Calculated properties

DFT (r2SCAN) run on Si3Ge (space group P-4m2) in which Sb replaces 2.08% of the Ge atoms (2.5×10²⁰ cm⁻³), periodically doped ordered alloy, neutral impurities, r2SCAN cell parameters from before doping, excluding SOC (remark: not checked against measurements) finished: doped-to-undoped band velocity ratio at the Fermi surface, corrected for supercell band folding = 1.01, Bloch character of the unfolded band at the Fermi energy = 98 %, relative Sb weight in the band's Fermi-surface states = 2.9 %, pre-doping band weight on the replaced atom at EF = 0.9 %
r2SCAN+rVV10 run on H-covered Ru(0001) at a coverage of 23.8 H atoms/nm², starting from the clean surface, removal of one surface atom as RuH(g), periodic surface cell, 0.76 nm² in area (remark: not checked against measurements; an upper bound) finished: E_removal (easiest site found, any ligands from the surface) = 6.53 eV
DFT (r2SCAN) run on α-quartz SiO2 (P3221), Zr on Si's site next to interstitial O, charge 0, atom: Zr with 5 O at 1.94 to 2.17 Å, part of the defect finished: ground-state partial charge on zirconium from Bader analysis = 2.62 e
hybrid DFT (HSE06) run on Ga2O3 in the amorphous state, O vacancy holding one H (charge 0; as H on metal; the missing O was bonded to 3 Ga; nearest metals Ga at 1.1 Å, Ga at 1.8 Å, Ga at 3.0 Å, Ga at 3.5 Å and Ga at 3.7 Å) (remark: not checked against measurements; a learned potential made the glass) finished: energy of charge state q minus the mean energy of states q−1 and q+1 (q is never stable when positive) = 1.27 eV
HSE06-D3//r2SCAN+rVV10 run on W(CO)6 on the hydroxylated (001) facet of anatase-phase TiO2 carrying 4.7 terminal OH groups per nm², molecular adsorption, coverage 0.78 nm⁻² (remark: not checked against measurements; the real surface's reconstruction is left out) finished: E_ads (negative for stable adsorption) = -0.76 eV
r2SCAN ΔSCF on r2SCAN+rVV10 geometries run on pristine p(2×2)-reconstructed Ge(100) with buckled dimers, Si atom (in ClH2Si; bonded to 2 H and Cl, and to Ge of the surface) of reacted SiH2Cl2 (split into ClH2Si (on Ge) and Cl (on Ge)), 0.78 nm⁻² coverage (remark: not checked against measurements; other products may be lower) finished: Si 2p3/2 BE shift relative to gas-phase SiH2Cl2 (Si bonded to 2 H and 2 Cl) = -3.11 eV, initial-state component of the Si 2p3/2 chemical shift with respect to silicon bonded to 2 hydrogen and 2 chlorine atoms in gaseous SiH2Cl2 = -0.71 eV, Si 2p3/2 binding energy shift due to final-state effects (reference: Si attached to 2 H and 2 Cl in an isolated SiH2Cl2 molecule) = -2.40 eV
DD-PBE0 on HSE06 geometries run on InGaZnO4 (IGZO) (P2/m), cobalt-on-gallium substitution (Co(Ga)), Ga and Zn ordered in rows, charge 0, spin 2, about Cs symmetry, nucleus: O with 1 Ga at 1.88 Å, 2 Zn at 1.97 Å and 1 Co at 2.16 Å, 2.16 Å from the atom with the most spin finished: ¹⁷O Fermi contact term = -9.45 MHz, uniaxial hyperfine constant b of the oxygen-17 nucleus (A∥ = a + 2b) = -3.92 MHz, net spin within the atom's Voronoi cell = 0.075 electrons
ωB97M-V//ωB97X-D3(BJ) run on gas-phase dissociation Sn(tBu)(NMe2)⁺ → Sn(tBu) + NMe2⁺ (remark: not checked against measurements; a ground state's spin is unsure; the ion is taken intact, though it has a lower isomer) finished: reaction energy for dissociation at 0 K = 4.44 eV